DFT results

Task: estimate the HSE06 (partly with r2SCAN force constants) + T-matrix and Boltzmann transport result for the As<sub>i</sub> defect in 4H-silicon carbide (4H, q = 0, 1 unpaired electron, 1×10²⁰ cm⁻³, averaged over crystal directions) (remark: the same calculation in r2SCAN missed its lab check; leaves out scattering by the defect's spin or reorientation; from a small supercell, whose images affect the defect strongly).
Answer: κ<sub>lat</sub> at room temperature with defect-induced IFC changes alone (defect mass set to zero) 199 W/mK